With rev-vdW-DF2, we obtain for the dissociation of adsorbed CH3CH into adsorbed CH3C and H on the Al/Ir-terminated IrAl(110) surface (remark: this method missed its lab check) an activation energy from the adsorbed reactant of 0.56 eV.

With RPBE//rev-vdW-DF2, we obtain for the RhF dissociation step (RhF(a) → Rh(a) + F(a)) on Rh(111) with an existing boron adlayer of 23.8 atoms/nm² (periodic surface cell of 1.01 square nanometres) (remark: the surface itself rearranges; a bond is so stretched that an adsorbate may be little more than its pieces; the layer rearranges into a lower form than its reference; the layer has a lower arrangement that the search missed; the saddle has no imaginary mode on a rigid slab; counts from the reactant's rearranged layer) an activation energy from the adsorbed reactant of 0.08 eV.

With rev-vdW-DF2, we obtain for the reaction CH3CH2CH2CH2* → CH3CH2CH2CH* + H* on Ir(111) (remark: this method missed its lab check) an activation energy from the adsorbed reactant of 0.35 eV.

With RPBE//rev-vdW-DF2, we obtain for the reaction SiCl2CH3* → CH3* + SiCl2* on Si-terminated MnP-type RhSi(011) (axes b < a < c) an activation energy from the adsorbed reactant of 0.85 eV.

With rev-vdW-DF2, we obtain for the reaction Ni(cyclo[CCHCHCHCH])* → Ni* + cyclo[CCHCHCHCH]* on Ni/Si-terminated NiSi(111) (remark: this method missed its lab check; the saddle is mainly another motion than the bond's breaking) an activation energy from the adsorbed reactant of 0.93 eV.

With RPBE//rev-vdW-DF2, we obtain for CHCCHCHCHC* dissociation into CCHCHCHC* and CH* on Cu(111) an activation energy from the adsorbed reactant of 1.86 eV.

With rev-vdW-DF2, we obtain for the elementary step CH3C(CH2)NC(CH3)NC(CH2)CH3* → CH3C(CH2)NC(CH3)NC(CH2)CH2* + H* on the Ni-terminated (100) surface of δ-Ni2Si (axes b < a < c) (remark: this method missed its lab check) an activation energy from the adsorbed reactant of 0.80 eV.

Calculations on SiH3I* → SiH2I* + H* on the Si-terminated NiSi2(111) surface with optB88-vdW//rev-vdW-DF2 (remark: the same calculation in rev-vdW-DF2 missed its lab check) yield an activation energy from the adsorbed reactant of 0.53 eV and a transition-state energy relative to the gas-phase reactant of 0.07 eV.